{"formula": "monoclinic HfGe₂F₈", "sg": "C2/m, #12", "xc": "r2SCAN+rVV10", "density [g/cm³]": 4.80, "energy above competing phases [meV/atom]": 76, "cohesive energy [eV/atom]": 5.00}
{"formula": "triclinic MoAs₂₃Te₁₂Se₂₄", "sg": "P1, #1", "xc": "r2SCAN+rVV10", "Debye mean of the sound speeds [km/s]": 1.93, "highest sound speed in any direction [km/s]": 4.30, "lowest sound speed in any direction [km/s]": 1.38, "acoustic impedance of a polycrystal [MRayl]": 17.0, "least lattice thermal conductivity at 300 K by Cahill's model [W/(m K)]": 0.41}
{"formula": "rhombohedral magnesium ruthenium iodide (Mg₃RuI₈)", "sg": "R3̄m, #166", "xc": "HSE06+D3", "theoretical band gap [eV]": 2.59}
{"formula": "orthorhombic Cs₂Cu₂HgSeS₂", "sg": "Cmcm, #63", "xc": "r2SCAN+rVV10", "volume [Å³/atom]": 30.4}
{"formula": "monoclinic magnesium ruthenium chloride (Mg₂RuCl₆)", "sg": "C2/m, #12", "xc": "r2SCANh", "volume [Å³/atom]": 22.4}
{"formula": "rhombohedral tin niobium sulfide (SnNbS₂)", "sg": "R3̄m, #166", "xc": "r2SCAN+rVV10", "remark": "the magnetic order is undecided", "net moment [μB/atom]": 0.10}
{"formula": "monoclinic ordered Na₀.₅Li₁.₅RhO₃", "sg": "C2/m, #12", "case": "(001) face, terminated at a different atomic plane", "xc": "DFT (r2SCAN)", "surface energy [J/m2]": 1.35}
{"formula": "tetragonal potassium gold titanium telluride (K₂Au₂TiTe₄)", "sg": "P4₂/mcm, #132", "xc": "r2SCAN+rVV10", "shear modulus [GPa]": 10, "Young's modulus [GPa]": 27}
{"formula": "AcCu3", "sg": "R-3m", "case": "(10-14) surface", "xc": "r2SCAN+rVV10", "work function [eV]": 3.03}
{"formula": "monoclinic bismuth tin telluride (Bi₉Sn₈Te₉)", "sg": "C2/m, #12", "xc": "r2SCAN+rVV10", "volume [Å³/atom]": 33.1}
{"formula": "Bi3VO7", "sg": "P-1", "case": "(01-2) surface", "xc": "DFT (r2SCAN)", "surface energy [J/m2]": 0.46}
{"formula": "V₆Ni₁₆Si₇ G-phase", "xc": "DFT (r2SCAN)", "density [g/cm³]": 7.20, "energy above competing phases [meV/atom]": -19, "cohesive energy [eV/atom]": 5.16, "states at Fermi level [per eV per atom]": 0.64}